First-principles data

baddeleyite-type HfO2, C interstitial, net spin moment: 1 μB for charge -3, 0 μB for charge -4, metastable defect configuration for charge -4 by hybrid DFT (HSE06) (remark: one charge is never the lowest (negative U); the same atoms are lower as another defect; the host also self-traps holes; such barriers missed their lab check, and real ones can be far lower) → Marcus capture barrier (hole capture at charge -4) 1.56 eV
diamond cubic Si (No. 227), substitutional Tl dopant, net magnetization 1 μB (q = 0), 0 μB (q = -1) by HISS (remark: from an extrapolated curve; such barriers missed their lab check, and real ones can be far lower) → Marcus capture barrier (electron capture at charge 0) 1.30 eV, classical capture barrier from the configuration-coordinate curves (hole capture at charge -1) 0.05 eV, Marcus capture barrier (hole capture at charge -1) 0.02 eV